{"compound": "InAu₂Mg₃", "space_group": "P4/mmm", "system": "(101) slab, film 12.5 angstroms in thickness", "method": "r²SCAN", "electron work function [eV]": 3.94}
{"compound": "In₃Se₄", "space_group": "C2/m", "system": "(110) slab, film 3.8 angstroms in thickness", "method": "SCAN+rVV10", "remark": "doubtful: a missing or small moment may come from starting with too little spin, or none", "electron work function [eV]": 5.00}